Crystal & Symmetry & System & Method & Result & lab value \\
\hline
C5H4 & Pm, monoclinic & - & r2SCAN+rVV10 & total magnetic moment per atom 0.00 μB per atom & - \\
Ca3AlAs3 & Pnma & - & r²SCAN & cell volume per atom 24.5 Å3/atom & - \\
Y2BiNiO6 & P21, monoclinic & - & r2SCAN+U+rVV10 & cell volume per atom 12.7 Å3/atom & - \\
rock-salt MgTe & - & - & r2SCAN+rVV10 & shear modulus μ 35.3 GPa; Young's modulus (Y) 86.3 GPa & - \\
Ca4Cu2Fe2O9 & Pmc21 & - & r2SCAN+U & maximum local magnetic moment 3.72 Bohr magnetons; magnetisation μ0M 0.00 T; energy change from FM to the most stable non-FM ordering -322 meV per magnetic atom & - \\
InAl3O6 & Pna21, orthorhombic & - & r²SCAN & enthalpy of formation -2.90 eV per atom & - \\
CsCeCdSe3 & Cmcm, orthorhombic & - & r2SCAN+rVV10 & calculated bandgap 1.09 eV & band gap = 2.4 eV (orthorhombic) \\
Mg2V3O8 & P63mc, hexagonal & - & HSE & calculated minimum direct band gap 2.41 eV; ρ_calc 4.01 g/cm3; signed distance to the hull of all other phases (positive above) 79 meV per atom & - \\
SnF4 & I4/mmm & reaction: cathode_Li & the RPA on a reaction (on r2SCAN's orbitals) & RPA-calculated mean Li half-cell voltage on discharge to 1.5 V 3.15 V & - \\
Ru3H & P6322, hexagonal & - & r²SCAN & ρ_calc 11.84 g/cm3; signed distance to the hull of all other phases (positive above) 81 meV per atom; cohesive energy per atom 5.23 eV per atom; DOS(EF) 0.61 per eV per atom & - \\
ScGaO3 & P63/mmc, hexagonal & NM calculation & r²SCAN & ρ_calc 4.92 g/cm3; cohesive energy per atom 6.04 eV per atom & - \\
MnGa & P21 & - & r²SCAN & ρ_calc 6.95 g/cm3; cohesive energy per atom 3.17 eV per atom; DOS(EF) 0.544 per eV per atom & - \\
Ba5Mn3Ru2O15 & R-3m & - & r2SCAN+U & enthalpy of formation -2.38 eV per atom & - \\
Mn3NiH & P-4m2, tetragonal & - & r²SCAN & cell volume per atom 10.9 Å3/atom & - \\
ScWAs3 & Cm, monoclinic & - & r2SCAN+rVV10 & enthalpy of formation -0.61 eV per atom & - \\
CaAg2HfO4 & P2/c & - & r²SCAN & ρ_calc 6.74 g/cm3; signed distance to the hull of all other phases (positive above) 16 meV per atom; cohesive energy per atom 5.52 eV per atom & - \\